alpha-Cu3O8V2 by r²SCAN+U → relative volume change on filling with lithium 10.3 %, average Li intercalation voltage 2.97 V, energy of the Li-filled structure relative to competing phases 34 meV/atom, inserted Li per f.u. 2, average binding energy per Li atom in the voids 2.97 eV
(10-14)-oriented GaSbTeZn surface (R3m) by r²SCAN+rVV10 → γ_surf 0.73 J m⁻²
zirconium niobium nitride (ZrNb2N) (P4/nmm), (210) face by DFT (r2SCAN) → electron work function 3.45 eV
BHf5N4 (I4/m) by DFT (PBEsol) → ⟨γ⟩_Wulff 1.801 J m⁻², flatness of the equilibrium crystal habit 1, equilibrium crystal shape (ECS) elongation 1.03, sphericity of the Wulff shape 0.82, 5 nm particle formation energy -1.484 eV atom⁻¹